DFT results

monoclinic C6H10O6 (C2), at 2 GPa
functional: HSE06+D3
remark: doubtful
mh* (harmonic average over directions): 2.432 m₀

orthorhombic CsKHgPb (Ama2)
functional: PBEsol
mh* (harmonic average over directions): 0.751 m₀
shear modulus (VRH average): 5.12 GPa
Hill-averaged Young's modulus: 13.45 GPa
Poisson's ratio νH in the Hill approximation: 0.313
aggregate compressional wave velocity VP: 1.810 km/s

triclinic C8H5ClN4 (P-1), at 4.5 GPa
functional: vdW-DF3-opt2
remark: doubtful: the cell isn't fully relaxed
mh* (harmonic average over directions): 1.158 m₀

triclinic NaAgI6 (P-1), +1.5% biaxial strain in the (001) plane
functional: MS-PBEl
remark: doubtful
mh* (harmonic average over directions): 0.519 m₀

triclinic ordered Al0.5In0.5Te0.5S2.5 (P1)
functional: r2SCAN
remark: doubtful
mh* (harmonic average over directions): 1.601 m₀

BeCd3TeS3 (Amm2)
functional: BEEF-vdW
mh* (harmonic average over directions): 0.306 m₀
median of the energy distribution of optical transitions: 5.041 eV

rhombohedral KGeP (R3m)
functional: TPSS
mh* (harmonic average over directions): 0.397 m₀

tetragonal Cu2BiAlSe4 (I-42m), on the lattice of Cu2TlAlSe4
functional: N12
mh* (harmonic average over directions): 0.493 m₀

InGaMgO4 (R3m)
functional: PBEsol
remark: doubtful
mh* (harmonic average over directions): 2.822 m₀

C6H10Se6 (C2), at 6 GPa
functional: r2SCAN+D3(BJ)
mh* (harmonic average over directions): 2.265 m₀

TaO2 (I41/a), +4.5% shear strain between [110] and [001]
functional: HSEsol
mh* (harmonic average over directions): 2.415 m₀
strain energy: 7.581 meV/atom
shear stress τ: 4.688 GPa

rhombohedral ScBiS3 (R3c), -1% biaxial strain in the (0001) plane
functional: PBEsol
remark: doubtful: two programs disagree under PBEsol
mh* (harmonic average over directions): 0.923 m₀

trigonal ordered Mg0.25Cd0.75S0.25Se0.75 (P3m1), -4.5% biaxial strain in the (0001) plane, other dimensions held
functional: r2SCAN
mh* (harmonic average over directions): 0.380 m₀
strain energy: 47.09 meV/atom
mean in-plane stress σ∥ (positive = tensile): -6.460 GPa

nitronium nitrate (N2O5) (P63/mmc)
functional: TPSS
remark: doubtful
mh* (harmonic average over directions): 3.690 m₀

triclinic Na8Mo2N4SO3 (P1), at 5 GPa
functional: PBEsol
remark: doubtful
mh* (harmonic average over directions): 5.197 m₀

tetragonal Rb2SrCdAs2 (P-4m2)
functional: r2SCAN
mh* (harmonic average over directions): 0.971 m₀

cubic Pb3GeO5 (P-43m)
functional: r2SCAN
mh* (harmonic average over directions): 0.719 m₀

SnMgSSe, 2D form, +0.75% biaxial strain in its plane
functional: r2SCAN
mh* (harmonic average over directions): 1.589 m₀
strain energy: 1.196 meV/atom
mean in-plane 2D stress (positive = tensile): 0.750 N/m

HgI (I4/mmm), at 2 GPa
functional: BEEF-vdW
mh* (harmonic average over directions): 0.513 m₀

triclinic C2H5N11O2 (P-1), at 4.5 GPa
functional: r2SCAN+D3(BJ)-ATM
remark: doubtful
mh* (harmonic average over directions): 7.108 m₀

Cs2KHSe2O8 (C2/m)
functional: r2SCAN+D3(BJ)-ATM
remark: doubtful
mh* (harmonic average over directions): 5.472 m₀

orthorhombic CBr4 (Fdd2)
functional: r2SCAN+D3(BJ)
mh* (harmonic average over directions): 2.671 m₀

HfZrTi2O8 (Cm), -2.4% biaxial strain in the (001) plane
functional: GLLB-SC
remark: doubtful
mh* (harmonic average over directions): 2.300 m₀

monoclinic ordered Rb1.5Na0.5AuP (Pm)
functional: PBEsol
remark: doubtful
mh* (harmonic average over directions): 1.425 m₀